First-principles data

HSE06-D3//r2SCAN+rVV10 predicts that SiH2I2 on the clean wurtzite ZnO(10-10) surface (coverage 0.75 per nm², intact) (remark: not checked against measurements; at best metastable, as a reacted form is lower in r2SCAN+rVV10) has an adsorption energy (negative if bound) of -1.26 eV.
HISS gives Te at a substitutional site paired with Ge at a substitutional site in diamond cubic Si (space group No. 227) (net spin 1 μB at charge +1 and 0 μB at charge 0) (remark: depends on the cell's size; such values missed their lab check) a vertical emission energy if radiative (electron capture at charge +1) of 0.10 eV, a vertical photoionization energy (electron release from charge 0) of 0.13 eV, a vertical emission energy if radiative (hole capture at charge 0) of 1.29 eV and a vertical photoionization energy (hole release from charge +1) of 1.32 eV.